Na2SiS3 [Cmc21], on the lattice of Ag2SiS3 by r²SCAN+D3(BJ)-ATM -> computed energy gap 3.42 eV
Y3NiGa3Si2 (yttrium nickel gallium silicide) [P-62m] by DFT (PBEsol) -> electron-phonon resistivity at 300 K 37.0 micro-ohm cm
TaV2N3 (tantalum vanadium nitride) [P4/mmm] by hybrid DFT (HSE06) -> C33 668.4 GPa, C44 56.93 GPa, Hill-averaged Poisson ratio 0.351, longitudinal wave speed cL in a polycrystal 7.235 km s⁻¹, S-wave velocity of the polycrystalline material 3.470 km s⁻¹, Debye temperature from elastic wave velocities 525.4 K
HfNb2O4 (hafnium niobium oxide) [I41/amd], cell parameters taken from HfV2O4 by HISS -> computed energy gap 0.00 eV
AcLaTl2Se3S [Pm] by optB86b-vdW (remark: doubtful: it includes the strain energy of another functional's geometry) -> ΔH_mix relative to AcLaTl2Se4 (P2/m) and AcLaTl2S4 (P2/m) 4.161 meV per atom
Zn3PBrI2 [Pm] by rMGGAC -> computed energy gap 3.05 eV
Sn7C (tin carbide) [Pmm2] by DFT-LDA -> DOS near EF (about ±0.2 eV) 0.210 states/eV per atom
Sc2PN [P4/mmm] by DFT (r2SCAN) -> density 3.674 g/cc, average nearest-neighbour interatomic distance 2.471 angstrom, average distance from N to its 6 nearest neighbors 2.479 angstrom, average distance from P to its 6 nearest neighbors 2.479 angstrom
AuCu2SbS4 [I-42m], +2% uniaxial strain along [001] by DFT (PBEsol) (remark: without LO-TO splitting) -> highest-frequency Γ mode without LO–TO splitting 300 cm^-1
InGa6P7 [R3m] by DFT (r2SCAN) -> unit-cell parameter a 3.898 angstrom, c-axis length 67.05 angstrom, density 4.235 g/cc, average nearest-neighbour interatomic distance 2.369 angstrom
Zr2Se (zirconium selenide) [P63/mmc], biaxially strained by +0.5% in the (11-20) plane by DFT (r2SCAN) -> DOS near EF (about ±0.2 eV) 0.514 states/eV per atom, ΔE vs. the undeformed cell 0.765 meV per atom, average in-plane normal stress (+ tensile, − compressive) 1.032 GPa
Cu2SbTe [Amm2] by MACE-MPA-0 (machine-learned potential) -> bulk elastic modulus 40 GPa
Ir6Zn3ZrAl2 intermetallic [Immm], biaxially strained by +1.5% in the (100) plane, cell otherwise fixed by PET-OMat-S (machine-learned potential) -> ΔE vs. the undeformed cell 9.432 meV per atom, average in-plane normal stress (+ tensile, − compressive) 6.651 GPa
stannite Cu2CdSiTe4, biaxially strained by +1.5% in the (001) plane by optB88-vdW -> computed minimum direct band gap 0.253 eV
Mo4Se3 (molybdenum selenide) [R-3m] by r²SCAN+rVV10 -> average volume per atom 17.4 Å³/atom
Ag3Ga intermetallic [Pm-3m] by DFT (r2SCAN) -> DOS near EF (about ±0.2 eV) 0.310 states/eV per atom, average Fermi velocity 11.61 10⁵ m/s, isotropically averaged Drude plasma energy 8.403 eV, direction-averaged resistivity scaling figure of merit (ρ0λ) 8.664 10⁻¹⁶ Ω m²